DFT results

formula  case  method  remark  result
reaction chd* → cyclo[CH2CHCHCHCHCH]* + H* on Ru(0001) precovered with 1.3 dmpd per nm²  1.59 nm² cell, chd: 1,3-cyclohexadiene, dmpd: 2,4-dimethylpentadienyl  harmonic transition-state theory on rev-vdW-DF2  this method missed its lab check on clean surfaces' barriers; may be too fast, as any rise to the separated fragments isn't counted  lg(k_fwd/s⁻¹) at 200 °C 12.2; lg(k_fwd/s⁻¹) at 300 °C 12.4; lg(k_fwd/s⁻¹) at 400 °C 12.5
reaction Rh(acac)(cod)* → Rh(acac)* + cod* on Rh(111) precovered with 5.7 CO per nm²  1.57 nm² cell, acac: acetylacetonate, cod: 1,5-cyclooctadiene  harmonic transition-state theory on rev-vdW-DF2  this method missed its lab check on clean surfaces' barriers; only an estimate, as no saddle converged; may be too fast, as any rise to the separated fragments isn't counted  lg(k_fwd/s⁻¹) at 200 °C -11.5; lg(k_fwd/s⁻¹) at 300 °C -7.0; lg(k_fwd/s⁻¹) at 400 °C -3.8; log10 of the unblocked reaction probability per gas-surface encounter at 300 °C (no blocking by the layer) -2.4
CH3CCCCH2* → CH3CC* + CH2C* on AlCl-precovered (4.9 nm⁻²) Al/Rh-terminated RhAl(110)  1.01 nm² cell  harmonic transition-state theory on optB88-vdW//rev-vdW-DF2  the same calculation in rev-vdW-DF2 missed its lab check on clean surfaces' barriers; an adsorbed state may be short-lived  lg(k_fwd/s⁻¹) at 200 °C 2.6; lg(k_fwd/s⁻¹) at 300 °C 4.7; lg(k_fwd/s⁻¹) at 400 °C 6.2
dissociation of adsorbed SiBr2I into adsorbed SiBr2 and I on Mo/Si-terminated tetragonal MoSi2(110)  -  harmonic transition-state theory on r2SCAN+rVV10//rev-vdW-DF2  the same calculation in rev-vdW-DF2 missed its lab check on barriers; further bonds break past the saddle  lg(k_fwd/s⁻¹) at 200 °C 10.5; lg(k_fwd/s⁻¹) at 300 °C 10.8; lg(k_fwd/s⁻¹) at 400 °C 11.1; log10 of the reverse reaction rate per site in s⁻¹ at unit coverages and 300 °C 8.4
breakdown of CHCC already adsorbed on Al-terminated NiAl(100) into CHC* and adsorbed C  -  harmonic transition-state theory on rev-vdW-DF2  this method missed its lab check on barriers; a much lower path may exist  lg(k_fwd/s⁻¹) at 200 °C -8.3; lg(k_fwd/s⁻¹) at 300 °C -4.6; lg(k_fwd/s⁻¹) at 400 °C -1.9; log10 of the reverse reaction rate per site in s⁻¹ at unit coverages and 300 °C -6.3
CH3C(CH)N* → CH2C(CH)N* + H* on Co/Si-terminated CoSi2(110)  -  harmonic transition-state theory on optB88-vdW//rev-vdW-DF2  the same calculation in rev-vdW-DF2 missed its lab check on barriers  lg(k_fwd/s⁻¹) at 200 °C 3.3; lg(k_fwd/s⁻¹) at 300 °C 4.9; lg(k_fwd/s⁻¹) at 400 °C 6.0; log10 of the reverse reaction rate per site in s⁻¹ at unit coverages and 300 °C 5.8
Mo(CO)3(ads) → Mo(CO)2(ads) + CO(ads) on Mo5Si3(110) with Si termination  -  harmonic transition-state theory on r2SCAN+rVV10//rev-vdW-DF2  the same calculation in rev-vdW-DF2 missed its lab check on barriers; the saddle has no imaginary mode on a rigid slab; the barrier may be too low, as DFT didn't follow the whole path  lg(k_fwd/s⁻¹) at 200 °C -5.4; lg(k_fwd/s⁻¹) at 300 °C -2.1; lg(k_fwd/s⁻¹) at 400 °C 0.2; log10 of the reverse reaction rate per site in s⁻¹ at unit coverages and 300 °C -3.1
the reaction MoCp2Cl2* → MoCp2Cl* + Cl* on Mo(110) precovered with 9.1 NH per nm²  1.75 nm² cell  harmonic transition-state theory on RPBE//rev-vdW-DF2  the layer rearranges into a higher form than its reference, and a lower one may exist; an adsorbed state may be short-lived; the layer has a lower arrangement that the search missed; may be too fast, as any rise to the separated fragments isn't counted; the reactant is unbound in this method, so this means little  lg(k_fwd/s⁻¹) at 200 °C 11.8; lg(k_fwd/s⁻¹) at 300 °C 12.0; lg(k_fwd/s⁻¹) at 400 °C 12.2
reaction HfCl4* + SiH3* → HfCl3* + SiH3Cl* on Si-terminated HfSi(210) (axes b < c < a)  -  harmonic transition-state theory on optB88-vdW//rev-vdW-DF2  the same calculation in rev-vdW-DF2 missed its lab check on barriers  log10 k_fwd (s⁻¹ per site, unit coverages) at 200 °C 4.0; log10 k_fwd (s⁻¹ per site, unit coverages) at 300 °C 5.5; log10 k_fwd (s⁻¹ per site, unit coverages) at 400 °C 6.6; log10 of the reverse reaction rate per site in s⁻¹ at unit coverages and 300 °C 9.6
Si3H8* dissociating to SiH3SiH2SiH2* + H* on Ni/Si-terminated NiSi(111) at 1.9 Me-amd/nm²  1.54 nm² cell, Me-amd: N,N'-dimethylacetamidinate  harmonic transition-state theory on RPBE//rev-vdW-DF2  the layer rearranges into a higher form than its reference, and a lower one may exist; an adsorbed state may be short-lived; it may split as it lands; the search may have missed a lower arrangement of the layer; the saddle is mainly another motion than the bond's breaking; may be too fast, as any rise to the separated fragments isn't counted; a reactant or product has no intact minimum; the reactant is unbound in this method, so this means little  lg(k_fwd/s⁻¹) at 200 °C 8.4; lg(k_fwd/s⁻¹) at 300 °C 9.0; lg(k_fwd/s⁻¹) at 400 °C 9.4
reaction Al(EtCp)(CH3)2* → Al(CH3)2* + (EtCp)* on Al/Co-terminated CoAl(110)  -  harmonic transition-state theory on rev-vdW-DF2  this method missed its lab check on barriers; an adsorbate's ring lies on the surface, and has nearly left its metal; only an estimate, as no saddle converged  lg(k_fwd/s⁻¹) at 200 °C 11.2; lg(k_fwd/s⁻¹) at 300 °C 11.7; lg(k_fwd/s⁻¹) at 400 °C 12.1
reaction Cu(hfac)* → Cu(CF3C(O)CC(CF3)O)* + H* on Al/Cu-terminated η2-CuAl(001) (axes b < c < a)  hfac: hexafluoroacetylacetonate  harmonic transition-state theory on rev-vdW-DF2  this method missed its lab check on barriers; the barrier may be too low, as DFT didn't follow the whole path; a much lower path may exist  lg(k_fwd/s⁻¹) at 200 °C -2.9; lg(k_fwd/s⁻¹) at 300 °C 0.0; lg(k_fwd/s⁻¹) at 400 °C 2.1; log10 of the reverse reaction rate per site in s⁻¹ at unit coverages and 300 °C 6.9
reaction Ir(MeCp)(chd)* → Ir(chd)* + (MeCp)* on Ir(111) precovered with 5.6 NH per nm²  1.61 nm² cell, chd: 1,3-cyclohexadiene  harmonic transition-state theory on RPBE//rev-vdW-DF2  the layer has a lower arrangement that the search missed; the search may have missed a lower arrangement of the layer; DFT didn't follow the whole path; may be too fast, as any rise to the separated fragments isn't counted; the reactant is unbound in this method, so this means little  lg(k_fwd/s⁻¹) at 200 °C -9.4; lg(k_fwd/s⁻¹) at 300 °C -5.3; lg(k_fwd/s⁻¹) at 400 °C -2.5
reaction AlH3(N(CH3)3)* → AlH2(N(CH3)3)* + H* on Al-terminated θ-CuAl2(001) precovered with 6.2 I per nm²  1.46 nm² cell  harmonic transition-state theory on r2SCAN+rVV10//rev-vdW-DF2  the same calculation in rev-vdW-DF2 missed its lab check on clean surfaces' barriers; the layer rearranges into a higher form than its reference, and a lower one may exist; may be too fast, as any rise to the separated fragments isn't counted  lg(k_fwd/s⁻¹) at 200 °C 4.8; lg(k_fwd/s⁻¹) at 300 °C 6.2; lg(k_fwd/s⁻¹) at 400 °C 7.2
bond scission in Ta(CH3O)5* to give Ta(CH3O)4* and CH3O* on the N-terminated ε-TaN(10-11) slab  -  harmonic transition-state theory on r2SCAN+rVV10//rev-vdW-DF2  the same calculation in rev-vdW-DF2 missed its lab check on barriers  lg(k_fwd/s⁻¹) at 200 °C 7.6; lg(k_fwd/s⁻¹) at 300 °C 8.5; lg(k_fwd/s⁻¹) at 400 °C 9.1; log10 of the reverse reaction rate per site in s⁻¹ at unit coverages and 300 °C -3.6; log10 of the probability of reaction per surface impingement from the gas at 300 °C 0.0
the reaction Ti(N(CH3)2)3(Cp)* → Ti(cyclo[CCHCHCHCH])(N(CH3)2)3* + H* on Si-terminated C54-TiSi2(111) precovered with 4.4 I per nm²  1.82 nm² cell  harmonic transition-state theory on RPBE//rev-vdW-DF2  the layer rearranges into a higher form than its reference, and a lower one may exist; may be too fast, as any rise to the separated fragments isn't counted; the reactant is unbound in this method, so this means little  lg(k_fwd/s⁻¹) at 200 °C -19.2; lg(k_fwd/s⁻¹) at 300 °C -14.1; lg(k_fwd/s⁻¹) at 400 °C -10.4